ωB97M-V//ωB97X-D3(BJ) gives gaseous GaH2(NEtMe) (name: (ethylmethylamido)dihydridogallium) a vertical ionization energy of 8.21 eV.